Calculated properties

zirconium diselenide (space group C2/m) by r²SCAN (remark: without LO-TO splitting) → highest zone-center phonon frequency 266 cm-1
Sn2Au2Ba (space group I4/mmm) by HSE (remark: without LO-TO splitting) → highest zone-center phonon frequency 135 cm-1
Sn3Rh3Zr3Li2Na (space group Imm2), at a pressure of 12 GPa by PET-MAD-S 1.6+D3(BJ) (machine-learned potential) (remark: without LO-TO splitting) → highest zone-center phonon frequency 412 cm-1
ScZrGa4 (space group F-43m) by LDA (remark: without LO-TO splitting) → highest zone-center phonon frequency 313 cm-1